We ran DFT (PBEsol) on CdHOF [Pmn21] and found that its orientationally averaged electronic relative permittivity εr,∞ is 3.209 and its zero-frequency electronic refractive index (directional average) is 1.791.

We ran DFT (PBEsol) on rhombohedral RbScTe2 [R3m, rhombohedral] (remark: doubtful) and found that its orientationally averaged electronic relative permittivity εr,∞ is 8.366 and its zero-frequency electronic refractive index (directional average) is 2.892.

When cubic cesium tantalate is calculated with DFT (PBEsol), the orientationally averaged electronic relative permittivity εr,∞ is 6.452, the zero-frequency electronic refractive index (directional average) is 2.540 and the Δn (ne − no) is 0.000.

When tetragonal LaBiO4 [I41/a, tetragonal] (in the unit cell of LaSbO4) is calculated with DFT (PBEsol) (remark: doubtful), the orientationally averaged electronic relative permittivity εr,∞ is 5.937 and the zero-frequency electronic refractive index (directional average) is 2.437.